Computed values

Q: What does PBEsol give for a tetragonal MnAu3(100) slab (I4/mmm, no. 139) (4.0 Å thick layer)?
A: The vacuum work function is 5.04 eV.

Task: estimate the r2SCAN result for a tetragonal Sc3GeN(100) slab (P4/mbm, no. 127) (12.2 Å thick layer).
Answer: vacuum work function 2.62 eV